compound & space group & case & theory & remark & result \\
\hline
tetragonal Nb2MoSi2 & P4/mbm, no. 127 & - & PBEsol+DMFT & - & largest lasting magnetic moment of any d shell in the paramagnetic regime 0.170 Bohr magnetons; largest instantaneous d-electron local moment 1.765 Bohr magnetons; quasiparticle mass enhancement 1.127 \\
sudovikovite (platinum(IV) selenide) & - & point defect Bi_Pt, 1 in 9 & PET-OMat-S (machine-learned potential) & doubtful: it includes the strain energy of another functional's geometry & ΔE_sub 1.3 eV \\
tetragonal ScCo4Al8 & I4/mmm, no. 139 & point defect V_Al^{×} (next to 5 Al, 4 Co and 1 Sc), 26-atom cell, from the pure elements & HSE06 & doubtful: it includes the strain energy of another functional's geometry & formation energy 2.3 eV \\
tetragonal ZrV4IrGa2 & I4/mmm, no. 139 & - & PBEsol+DMFT & - & largest lasting magnetic moment of any d shell in the paramagnetic regime 0.433 Bohr magnetons; largest instantaneous d-electron local moment 1.960 Bohr magnetons; quasiparticle mass enhancement 1.371 \\
cubic ordered Pt3Al0.5In0.5 & Fm-3m, no. 225 & - & HSE06 & - & calculated energy band gap 0.0 eV \\
(010) monoclinic Fr2Tl3I5 surface & C2/m, no. 12 & 10.1 Å film & r2SCAN & - & calculated energy band gap 3.4 eV \\
trigonal CsRbHgF6 & P3m1, no. 156 & point defect O_i^{×}, 27-atom cell & N12 & - & DOS within ~0.4 eV of EF 0.539 states/eV per atom \\
InGa2Al3P6 & P-4m2 & neutral P-on-Al antisite (site 2 of 2), 24-atom cell, from the pure elements & LDA & doubtful: it includes the strain energy of another functional's geometry & formation energy 2.9 eV \\
(001) tetragonal HfZr4C4N surface & I4/mmm, no. 139 & 11.6 Å film & HSE06 & - & DOS within ~0.2 eV of EF 0.142 states/eV per atom \\
Pt3Ga & - & (101) film, about 9 Å thick, with Co for the outermost Pt & HSE06 & - & calculated energy band gap 0.0 eV \\
(110) tetragonal Co4AgAl5 surface & P4/mmm, no. 123 & 6.0 Å film & HISS & - & electron work function 4.6 eV \\
trigonal Ga5AlN5As & P3, no. 143 & - & HSE06 & - & bulk elastic modulus 165 GPa \\
C11b Cr2Al & - & - & LDA & - & DOS within ~0.4 eV of EF 0.796 states/eV per atom \\
tetragonal NbMnAu2 & P4/mmm, no. 123 & point defect B_i^{×}, 32-atom cell & PBEsol & - & DOS within ~0.4 eV of EF 0.732 states/eV per atom; net spin magnetic moment per cell 0.000 Bohr magnetons; highest spin moment of any atom 3.734 Bohr magnetons \\
(100) tetragonal MgZn2Te3 surface & I-4m2, no. 119 & 4.4 Å film & r2SCAN+D4 & - & E_vac − E_VBM 5.8 eV \\
MgMnIn4Se8 & R3m & S substituting for Se (next to 3 In and 1 Mg), 1 in 16 & r2SCAN & not the ground state & ΔE_sub -0.2 eV \\
Pb6Se2SBr6 & C2/m & - & MACE-MPA-0 (machine-learned potential) & doubtful: it includes the strain energy of another functional's geometry & E_f -0.9 eV/atom \\
trigonal ordered TiMoS2.5Se1.5 & P3m1, no. 156 & point defect V_Mo^{×} (next to 3 S and 3 Se), 36-atom cell & optPBE-vdW & - & DOS within ~0.4 eV of EF 0.450 states/eV per atom \\
LaSeF & P63/mmc & (11-20) surface, 4.2 Å film & LDA & doubtful: it includes the strain energy of another functional's geometry & E_surf 0.7 J/m2 \\
Hf4Fe & - & (100) film, about 12 Å thick & v2-sregTM & - & electron work function 3.7 eV \\
orthorhombic Sr3Co2RhIr3Ge6 & F222, no. 22 & - & r2SCAN & - & DOS within ~0.4 eV of EF 0.347 states/eV per atom; ΔH_mix relative to SrRhIrGe2 (I-4m2) and SrCoIrGe2 (I-4m2) -1.527 meV/atom \\
triclinic Hg2Sb12Se7Te14 & P1, no. 1 & close pair & PBEsol+D3(BJ) & doubtful: it includes the strain energy of another functional's geometry & pair interaction energy E_int (negative values indicate attraction) -0.074 eV \\
Nb3Al5 & P4/mmm & Pb substituting for Al (next to 6 Al and 6 Nb), 1 in 20 & r2SCAN-L & - & DOS within ~0.4 eV of EF 0.466 states/eV per atom \\
orthorhombic CdSn2S3 & Imm2, no. 44 & point defect V_Cd^{×}, 30-atom cell, from the pure elements & r2SCAN & doubtful: it includes the strain energy of another functional's geometry & formation energy 1.8 eV \\
alpha-nickel(II) molybdate & - & point defect Fe_Ni (site 2 of 2), 1 in 4 & r2SCAN & - & net spin magnetic moment per cell 10 Bohr magnetons; highest spin moment of any atom 3.569 Bohr magnetons \\
(100) tetragonal AuTlS2 surface & P4/mbm, no. 127 & 14.8 Å film & HSE06 & - & E_surf 0.1 J/m2 \\
orthorhombic Cr3Pt2Au3 & Cmmm, no. 65 & - & PBEsol & not the ground state; doubtful: it relaxed to a cell whose proportions differ from the given one's by over 8% & ΔH_mix relative to Cr3Pt5 (Cmmm) and Cr3Au5 (Cmmm) 94.70 meV/atom; VRH Poisson's ratio 0.343; longitudinal wave velocity of the polycrystalline aggregate 3.896 km/s; isotropic aggregate VS 1.906 km/s; Debye temperature from elastic wave velocities 256.2 K \\
orthorhombic BeZn2S3 & Imm2, no. 44 & - & r2SCAN & doubtful & effective mass of electrons 0.25 mₑ \\
(110) tetragonal Ru3PtGeSi3 surface & P4mm, no. 99 & 4.2 Å film & r2SCAN & doubtful & DOS within ~0.2 eV of EF 0.503 states/eV per atom \\
Sc5As4Se & I4/m & (110) surface, 12.1 Å film & BEEF-vdW & doubtful: it includes the strain energy of another functional's geometry & E_surf 1.1 J/m2 \\
trigonal ordered Sn0.5Ge0.5S0.75Se1.25 & P3m1, no. 156 & point defect Bi_Sn (next to 6 Se), 1 in 6 & rVV10 & doubtful: it relaxed to a cell whose proportions differ from the given one's by over 8% & ΔE_sub 0.8 eV \\
hexagonal Nb3SnS6 & P6_322, no. 182 & point defect Sb_Nb (site 2 of 2), 1 in 12 & r2SCAN & - & ΔE_sub 5.2 eV \\